Calculated properties

ThNTe (I4/mmm), (001) surface by r²SCAN+rVV10 → E_surf 0.76 J m-2
AlGaN:Si (Al content 86%, Si concentration 10^19 cm⁻³, T_growth = 1300 °C, Δμ(N) = −1 eV) by VASP (PBEsol, Makov-Payne) → log₁₀(n/cm⁻³) 18.99, log10 fixed negative charge concentration (cm⁻³) 16.98, donor chemical potential relative to saturation -0.0284 eV
sodium lanthanum titanium oxide NaLaTi2O6 (Pmn2_1) by r2SCAN → average volume per atom 11.5 Å3/atom
Cs2Cu9Te2Se5 (I4mm) by r2SCAN → calculated Eg 0.00 eV
gold phosphide Au3P2 (R-3m), compare: mixture by LDA → calculated LDA band gap 0.00 eV
intermetallic Pt2HgIn (P4/mmm) by PBE → average volume per atom 18.1 Å3/atom
2.76 nm HfO2 film on 0.4 nm SiO2 with a top electrode of TiN, 2 N in the oxygen atomic layer and 4 Ir in the contact layer by PBEsol interface line-up with HSE06 oxide band edges → WF_eff 4.71 eV
RbScO2 (P63/mmc) by DD-r²SCANH with spin-orbit coupling → DD-r²SCANH Eg(min. direct) − Eg(fundamental) 0.50 eV
hafnium nickel germanide Hf2Ni3Ge4 (Cmce), H(i) defect by r2SCAN → binding energy for single-H insertion -0.59 eV, excess volume of the cell with one added H atom over the pristine cell 3.6 Å³, net spin moment change of the simulation cell after inserting one hydrogen atom 0.00 Bohr magnetons
BaGeSi3O9 (P-6c2) by PBEsol → formation energy from the elements -2.71 eV per atom
LiLaS2 (R-3m) by r²SCAN+rVV10 → average volume per atom 30.2 Å3/atom
intermetallic RhCu6Au (Cmcm) by r2SCAN → magnetic moment per atom 0.00 μB/atom
Rh2BeGe (Fm-3m) by r2SCAN → modulus of elasticity in shear 89.3 GPa, Young's modulus 237 GPa
Ga3InAs4 strained by +0.45% by VASP (mBJ) → base-10 logarithm of the direct electron Auger coefficient -29.73 cm⁶/s, energy offset of the lowest satellite valley (X or L) 0.459 eV
ZnTe grown at 900 °C (anion share 1) with Li at a doping level of 10^19 cm⁻³ by HSE (33% exact exchange) defect energies in mass action → log₁₀ of the free-hole density nh in cm⁻³ 18.98
Ir3Au/Os(0001) (ε = −1.5%, T = 150 °C, p = 10000 Pa) by our DFT code (PBE) (remark: counted from water less hydrogen) → ΔE(O*) 0.77 eV